PBEsol run on YNbO4 (P2/c) finished: density = 5.66 g/cm³ [experiment: YNbO4 (C2/c): density = 5.52 g/cm³]
r2SCAN+U run on NaCrTc2O6 (R3) finished: density = 5.60 g/cm³
PBE run on Y2WO6 (P-421m) finished: density = 6.24 g/cm³, E_hull (compound itself excluded from the hull) = 30 meV per atom, cohesive energy = 6.97 eV per atom [experiment: Y2WO6 (P21/m): density = 6630 kg/m³]
r²SCAN run on ilmenite-type CdGeO3 finished: density = 6.83 g/cm³, E_hull (compound itself excluded from the hull) = 12 meV per atom, cohesive energy = 4.33 eV per atom [experiment: CdGeO3 (diopside type, C2/c): density = 5.7 g/cm³ (direct density measurement)]
r2SCAN+U run on Na2CoF6 (P42/mnm) finished: density = 3.16 g/cm³
r2SCAN+rVV10 run on SrTh2I6 (C2/m) finished: density = 6.08 g/cm³, E_hull (compound itself excluded from the hull) = 41 meV per atom, cohesive energy = 3.98 eV per atom
r²SCAN run on TaFeB (P-62m) finished: density = 12.49 g/cm³, E_hull (compound itself excluded from the hull) = 24 meV per atom, cohesive energy = 6.84 eV per atom, N(EF) = 0.48 per eV per atom
r2SCAN+rVV10 run on KCo2ScS4 (P-3m1) finished: density = 3.37 g/cm³, E_hull (compound itself excluded from the hull) = 60 meV per atom, cohesive energy = 4.64 eV per atom
r²SCAN run on CaPt2Al (R-3m) finished: density = 9.46 g/cm³, cohesive energy = 5.24 eV per atom, N(EF) = 0.34 per eV per atom
r²SCAN run on WCr2Si6 (I4/mmm) finished: density = 6.86 g/cm³, E_hull (compound itself excluded from the hull) = 20 meV per atom, cohesive energy = 5.03 eV per atom, N(EF) = 0.06 per eV per atom
r²SCAN run on Co2RhS4 (Imma) finished: density = 5.16 g/cm³, E_hull (compound itself excluded from the hull) = 6 meV per atom, cohesive energy = 4.39 eV per atom
r2SCAN+rVV10 run on Na2(NH3)H2 (Cm) finished: density = 1.14 g/cm³, E_hull (compound itself excluded from the hull) = 60 meV per atom, cohesive energy = 2.62 eV per atom
r2SCAN+rVV10 run on La5Te3 (P63/mcm) finished: density = 6.99 g/cm³, E_hull (compound itself excluded from the hull) = 44 meV per atom, cohesive energy = 4.93 eV per atom, N(EF) = 0.58 per eV per atom
r2SCAN+D3 run on double perovskite Ba2MgTeO6 finished: density = 6.54 g/cm³, E_hull (compound itself excluded from the hull) = -98 meV per atom
r²SCAN run on spinel Ni3S4 finished: density = 4.84 g/cm³, E_hull (compound itself excluded from the hull) = -42 meV per atom, cohesive energy = 4.17 eV per atom, N(EF) = 0.41 per eV per atom [experiment: density = 4.77 g/cm³ (polydymite)]
r2SCAN+rVV10 run on CdAlSbTe (R3m) finished: density = 5.11 g/cm³, E_hull (compound itself excluded from the hull) = 15 meV per atom, cohesive energy = 2.96 eV per atom
r2SCAN+U run on KLi2CrF6 (P-31m) finished: density = 2.53 g/cm³, E_hull (compound itself excluded from the hull) = 50 meV per atom
rev-vdW-DF2 run on C2N4S2 (C2/m) finished: density = 1.91 g/cm³
r2SCAN+D4 run on Hg4O2BrF (C2) finished: density = 8.41 g/cm³, E_hull (compound itself excluded from the hull) = 111 meV per atom
r2SCAN+U run on RbVBr3 (P63/mmc) finished: density = 4.05 g/cm³, E_hull (compound itself excluded from the hull) = -26 meV per atom
r2SCAN+U run on tetrahedral LiFeO2 finished: density = 3.56 g/cm³, E_hull (compound itself excluded from the hull) = 12 meV per atom [experiment: LiFeO2 (cubic, Fm-3m): density = 4.368 g/cm³ (single crystal)]
r²SCAN run on LaFeMoO6 (P21/m) finished: density = 5.48 g/cm³, E_hull (compound itself excluded from the hull) = 58 meV per atom, cohesive energy = 5.98 eV per atom
PBE run on Zr4GeSb2 (I4/mcm) finished: density = 7.06 g/cm³, E_hull (compound itself excluded from the hull) = 106 meV per atom, cohesive energy = 5.53 eV per atom, N(EF) = 0.87 per eV per atom
PBE run on NaNbO3 (R-3c) finished: density = 4.47 g/cm³, E_hull (compound itself excluded from the hull) = 24 meV per atom, cohesive energy = 5.98 eV per atom [experiment: NaNbO3 (lueshite, Pbcm): density = 4.575 g/cm³ (X-ray density)]